Calculated properties

compound & system & method & remark & quadrupole interaction constant C_Q of the ⁷¹Ga nucleus [MHz] & EFG tensor asymmetry \\
\hline
amorphous InGaZnO$_{4}$ cooled from the melt at 3 K/ps & Ga atom (bonded to 4 O at 1.80 to 1.93 Å), undefected host, quenched structure no. 4 & DFT (r2SCAN) & such values missed their lab check; a learned potential made the glass & -15.0 & 0.85 \\